First-principles data

Crystal	Space group	Case	Method	Result
MgPd3P	P21/m	(010) surface, 7.8 Å film	GGA-PBEsol	electron work function 4.5 eV
MnBa3Ge2O8	P-3m1	neutral O monovacancy (VO) (2-fold site), 28 atoms/cell	GGA-PBEsol	net spin magnetization integrated over the cell 10 Bohr magnetons; largest local magnetic moment (spin contribution) 4.057 Bohr magnetons